First-principles data

When orthorhombic Hf3VO8 (#71) is calculated with DFT (LDA) (remark: doubtful: it includes the strain energy of another functional's geometry), the energy relative to the composition-weighted average of VO2 and HfO2 in their P42/mnm forms is 74.44 meV atom⁻¹.